zinc-blende SiC (3C, F-43m) containing 7.6×10²⁰ Sb atoms/cm³ in place of 1.56% of the Si atoms, non-SOC calculation, ordered array of neutral impurities, host at its undoped r2SCAN lattice constants by HSE06 on r2SCAN geometries (remark: not checked against measurements) → doping-induced valence band edge shift (aligned at the host cores) -0.031 eV, remaining spectral weight at the top of the valence band 99 %, Sb character of the VBM 0.6 %, CBM energy of the doped crystal relative to the pristine CBM, after alignment at the host cores -0.074 eV, fraction of spectral weight preserved at the conduction band edge 99 %, Sb character of the CBM 4.6 %